Calculated properties

r2SCAN run on θ-aluminium oxide, interstitial molybdenum diffusion, path: the lowest for long-range travel along one line, charge +2 (remark: a rival form or path lies close; the supercell may bias an open shell's anisotropy; it may have changed its form; not checked against measurements) finished: diffusion barrier at -2% equibiaxial strain in the (001) plane = 1.900 eV